Calculations on Rb2BaCeO4 (space group C2/m) with DFT (r2SCAN) yield a total magnetic moment per atom of 0.00 μ_B/atom.